{"formula": "AsSbSr2", "sg": "P31m", "xc": "hybrid DFT (HSE06)", "calculated VBM–CBM gap [eV]": 0.36}
{"formula": "K4NiP2", "sg": "R-3m", "case": "double counting: following, kelvin: 1200", "xc": "PBEsol+DMFT at 1200 K", "magnetic-ion contribution to the states at the poorer edge of the DMFT gap (0 if there is no gap or a wide band sets it) [%]": 0.0}